At the hybrid DFT (HSE06) level, orthorhombic CsPbF3 (cesium lead fluoride) (space group #38) shows a calculated electronic band gap of 4.38 eV.

At the r2SCAN+rVV10 level, CsK2As (space group Fm-3m) shows a calculated density of 3.47 g/cm3, a ΔE vs. competing phases of -8 meV atom⁻¹ and an atomisation energy per atom of 1.90 eV per atom.

According to DD-RSH-CAM with spin-orbit coupling, CaZnPF (space group P4/nmm) has a calculated lowest direct band-to-band transition energy minus band gap in DD-RSH-CAM of 0.00 eV.

According to Boltzmann equation in PET-MAD, on a structure that the potential relaxed and DFT didn't, trigonal Ca2CuBe2As3 (calcium copper beryllium arsenide) (space group #156) (temperature: 300) has a coherence (tunnelling) conductivity normalised to total κL at 300 K (BTE, MLIP force constants) of 2 %, a relative contribution of four-phonon processes to the scattering of heat-carrying modes at 300 K, from the Boltzmann transport equation with a machine-learned potential of 8 % and a MLIP-BTE mean free path Λ50 at 50% thermal conductivity accumulation at 300 K of 25.4 nm.

According to DFT (r2SCAN), tetragonal Na2Cd2SnAs (sodium cadmium tin arsenide) (space group #99) has a calculated density of 5.11 g/cm3, a ΔE vs. competing phases of 29 meV atom⁻¹, an atomisation energy per atom of 2.07 eV per atom and a DOS(EF) of 0.14 per eV per atom.

According to r2SCAN+D4, averaged at 300 K, tetragonal Ag3AuI4 (silver gold iodide) (space group #111) has an average effective mass of holes of 0.74 m_e.

According to r2SCAN+rVV10, rhombohedral CsScSe2 (cesium scandium selenide) (space group #166) has a calculated density of 4.85 g/cm3, a ΔE vs. competing phases of -28 meV atom⁻¹ and an atomisation energy per atom of 4.46 eV per atom.

According to DFT (PBE), orthorhombic Ba-Ir-Ga compound Ba2IrGa (space group #38) has a calculated density of 6.75 g/cm3, a ΔE vs. competing phases of -12 meV atom⁻¹, an atomisation energy per atom of 3.77 eV per atom and a DOS(EF) of 0.50 per eV per atom.